DFT results

| crystal | space group | system | functional | remark | result |
|---|---|---|---|---|---|
| glassy TiSi2O6 | - | one CH4 molecule, lowest-energy site in one cell, centered 3.24 Å from the nearest atom of the pristine glass, shortest contact H–O 2.45 Å | r2SCAN+rVV10 | not checked against measurements; a learned potential made the glass | binding energy of the dissolved species in the host (free gas as zero, negative if bound) -0.34 eV; ZPE correction to the solution energy 0.04 eV |
| W | #223 | substitutional Ca atom, energetically preferred site among the inequivalent ones | PBEsol on r2SCAN geometries | not checked against measurements | dissolution energy of Ca, referenced to bulk Ca 3.68 eV |
| interstitial P in amorphous Ti37Al27C36 | - | initially placed in the largest voids and relaxed, averaged over sites | PBEsol on r2SCAN geometries | not checked against measurements; a learned potential made the glass; an estimate, as the glass settled further at some sites | dissolution energy relative to bulk P -0.64 eV |
| TiSi2 | #63 | N bound to the Si vacancy, energetically preferred Si site, 3 Si and 2 Ti around N, vacancy creation energy counted, N supplied by NH3 giving off H2, removed Si transferred to its elemental reservoir | r2SCAN+rVV10 on rescaled r2SCAN geometries | not checked against measurements | dissolution energy neglecting zero-point vibrations 2.23 eV; solution energy including r2SCAN zero-point energy 1.81 eV |
| WSi2 | #139 | H bound to the W vacancy, H neighboring 1 Si, incl. W vacancy formation, μ_H from H2(g), μ_W from pure W | PBEsol on rescaled r2SCAN geometries | not checked against measurements; vacancy energies converge slowly with the cell's size in this crystal | dissolution energy neglecting zero-point vibrations 3.72 eV; solution energy including r2SCAN zero-point energy 3.77 eV |
| TiSi | #62 | Cd replacing Si, Δμi ≤ 0 and vacancy E_f ≥ 0 as the only bounds on the rich limits, no limits from other compounds | r²SCAN | not checked against measurements | dissolution energy of Cd from bulk Cd (Ti-rich) 1.07 eV; dissolution energy of Cd from bulk Cd (Si-rich) 2.68 eV |
| interstitial Re in amorphous Ru46W28N26 | - | initially placed in the largest voids and relaxed, averaged over sites | PBEsol on r2SCAN geometries | not checked against measurements; a learned potential made the glass; an estimate, as the glass settled further at some sites | dissolution energy relative to bulk Re 0.68 eV |
| ZrC | #225 | Pt replacing Zr | optB86b-vdW on r2SCAN geometries | not checked against measurements | solution energy of Pt relative to bulk Pt and bulk Zr 5.02 eV |
| Ru2Al3 | #139 | Rh replacing Al, most favorable crystallographically distinct site, rich conditions limited only by the pure elements or spontaneous vacancies, no other intermetallics or compounds included | PBEsol on r2SCAN geometries | not checked against measurements | dissolution energy of Rh from bulk Rh (Ru-rich) 0.63 eV; dissolution energy of Rh from bulk Rh (Al-rich) 1.75 eV |
| WC | P-6m2 | Pt on W's site, rich limits set by the pure elements or spontaneous vacancies, ignoring other compounds | RPBE on r2SCAN geometries | not checked against measurements | dissolution energy of Pt from bulk Pt (W-rich) 3.22 eV; dissolution energy of Pt from bulk Pt (C-rich) 2.82 eV |
| glassy Al2SiO5 | - | one Kr atom, lowest-energy site in one cell, centered 2.55 Å from the nearest atom of the pristine glass, shortest contact Kr–O 2.78 Å | rev-vdW-DF2 on r2SCAN+rVV10 geometries | not checked against measurements; a learned potential made the glass | binding energy of the dissolved species in the host (free gas as zero, negative if bound) 0.48 eV |
| glassy GeSe2 | - | one Xe atom, lowest-energy site in one cell, centered 1.84 Å from the nearest atom of the pristine glass, shortest contact Xe–Se 3.60 Å | r2SCAN+rVV10 | not checked against measurements; a learned potential made the glass; counted from a lower form of the glass | binding energy of the dissolved species in the host (free gas as zero, negative if bound) -0.15 eV; ZPE correction to the solution energy 0.01 eV |